Calculated properties

With PBEsol, we obtain for GaLiPt(11-20) surface (P-3m1) a WF of 4.29 eV. Calculations on calcite-type AlBO3 (temperature: 300, grain: 20) with HSE06 yield a c-axis κl at T = 300 K obtained by solving the BTE at the HSE06 level of 40.57 W/m·K.